Simulation summary

Formula  Symmetry  System  Functional  Remark  Formation enthalpy [eV/atom]
Nb$_{0.75}$V$_{2.25}$B$_2$  P4/mbm  randomly substituted solid solution  r²SCAN  -  -0.7
MgPd$_2$Sb  Fm$\bar{3}$m  -  r²SCAN  -  -0.6
Ti$_4$GeC$_3$  P6$_3$/mmc  -  r²SCAN  -  -1.0
B$_{0.875}$Ga$_{0.125}$N  P6$_3$/mmc  randomly substituted solid solution  r²SCAN+rVV10  The cell didn't keep the structure that is given, since its atoms moved up to 1.2 Å from their sites, so its values are those of a distorted form  -1.2
GdInO$_3$  P6$_3$cm  -  r²SCAN  -  -2.8
MnMoN2  P63/mmc  -  r²SCAN  -  -0.6
Mg$_{0.489}$Zn$_{0.511}$Se  F$\bar{4}$3m  randomly substituted solid solution  r²SCAN+rVV10  -  -1.1
CaMn$_{0.5}$Ti$_{0.5}$O$_3$  Pnma  randomly substituted solid solution  r²SCAN+U  -  -3.0